Computed values

LDA on r2SCAN+rVV10 geometries run on freestanding (111)-oriented HfO2 thin film 6 cation layers thick, cut from the ferroelectric orthorhombic Pca2_1 phase, polar axis c, with 1 × (OH⁻ added on the positive face and H⁺ added on the negative face), doped with 1 Ti for Hf per 45 Å² cell, dopants in the outermost cation layer at the polarization's negative face (remark: not checked against measurements) finished: solution energy (taking up rutile TiO2 and giving off monoclinic HfO2) = 0.129 eV per Ti
LDA on r2SCAN+rVV10 geometries run on freestanding (111)-oriented ZrO2 thin film 6 cation layers thick, cut from the ferroelectric orthorhombic Pca2_1 phase, polar axis c, with 1 × (OH⁻ added on the positive face and H⁺ added on the negative face), doped with 1 Ti for Zr per 46 Å² cell, dopants in the outermost cation layer at the polarization's negative face (remark: not checked against measurements) finished: solution energy (taking up rutile TiO2 and giving off monoclinic ZrO2) = 0.229 eV per Ti